Calculated properties

Within DFT (r2SCAN), the (001) surface plane of MoTa3 (Imma, orthorhombic) (film thickness 9.2 Å) (remark: doubtful) is found to have a density of states within about 0.2 eV of the Fermi energy of 1.112 states/eV per atom.
As5Sb3Sc6Y2 (Imm2, orthorhombic) was studied in DFT (LDA) (remark: doubtful: it includes the strain energy of another functional's geometry), where its mixing energy relative to YSc3Sb4 and YSc3As4 in the Cmmm structure equals 58.27 meV/atom.
Within DFT-PBEsol, Cl substituting for S (next to 2 Hf and 1 Zr) in a sheet of HfZrTiS6 (3.33% Cl) is found to have a M_tot per cell of 0.998 μB and a largest local magnetic moment (spin contribution) of 0.122 μB.
Within hybrid DFT (HSE06), the (100) surface of BaCaLa (P4/nmm) (7.8 Å film) is found to have a calculated band-gap energy of 0.00 eV.
An Al atom occupying an In lattice site in chalcopyrite GaInSb2 (1 of 8 replaced) was studied in DFT-PBEsol, where its ΔE_sub equals -0.04 eV.
A Si atom occupying a Ga lattice site (next to 8 Ga and 4 Hf) in Ga5HfMg2 (C2/m, monoclinic) (1 of 20 replaced) was studied in BEEF-vdW (remark: doubtful: it includes the strain energy of another functional's geometry), where its ΔE_sub equals 0.28 eV.
Within DFT (r2SCAN), Sc4Rh2PtGa (R-3m) is found to have a length of lattice vector a of 4.607 Å and a length of lattice vector c of 22.72 Å.
ZnCd5S5Se (P2) was studied in Stillinger-Weber (force field), where its shear modulus (VRH average) equals 37.69 GPa, its isotropic Young's modulus in the Voigt–Reuss–Hill (VRH) scheme equals 94.10 GPa, its ω_max(Γ) of the simulation cell equals 416.0 cm-1, its mixing energy relative to Zn6S5Se and Cd6S5Se in the C222 structure equals 8.727 meV/atom, its Poisson's ratio (Voigt–Reuss–Hill average) equals 0.248 and its longitudinal acoustic velocity (polycrystalline average) equals 4.786 km/s.
Within PET-OMat-S (machine-learned potential), FeIr3Zn2 (Cmmm, orthorhombic) is found to have a bulk modulus B of 209 GPa.
The (110) surface of Zr2RuZn (P4/mmm) (11.5 Å film) was studied in DFT (r2SCAN), where its surface energy per unit area equals 1.78 J/m2.
The (010) surface of La3NTeSe (P21/m) (8.4 Å film) was studied in DFT-PBEsol, where its surface energy per unit area equals 0.90 J/m2.
FPRhSr (P4/nmm, tetragonal) was studied in vdW-DF3-opt1, where its density of states within about 0.4 eV of the Fermi energy equals 0.453 states/eV per atom.